Simulation summary

Zr2AsSe2 (No. 166)
functional: r2SCAN+rVV10
zirconium 4d density of states at the Fermi energy per eV per zirconium atom: 0.62
arsenic 4s density of states at the Fermi energy per eV per arsenic atom: 0.010
arsenic 4p density of states at the Fermi energy per eV per arsenic atom: 0.079
selenium 4p density of states at the Fermi energy per eV per selenium atom: 0.16

CuHfZrS4 (No. 74)
functional: r2SCAN
copper 3d density of states at the Fermi energy per eV per copper atom: 0.066
hafnium 5d density of states at the Fermi energy per eV per hafnium atom: 0.77
zirconium 4d density of states at the Fermi energy per eV per zirconium atom: 1.23
sulfur 3p density of states at the Fermi energy per eV per sulfur atom: 0.091

Fe2Co4GaSi (No. 166)
functional: r2SCAN
iron 3d density of states at the Fermi energy per eV per iron atom: 0.068
cobalt 3d density of states at the Fermi energy per eV per cobalt atom: 0.13
gallium 4s density of states at the Fermi energy per eV per gallium atom: 0.031
gallium 4p density of states at the Fermi energy per eV per gallium atom: 0.17
silicon 3p density of states at the Fermi energy per eV per silicon atom: 0.20

BaLaAu2 (P21/m)
functional: r2SCAN
barium 5d density of states at the Fermi energy per eV per barium atom: 0.96
lanthanum 5d density of states at the Fermi energy per eV per lanthanum atom: 1.42
lanthanum 4f density of states at the Fermi energy per eV per lanthanum atom: 0.15
gold 5d density of states at the Fermi energy per eV per gold atom: 0.052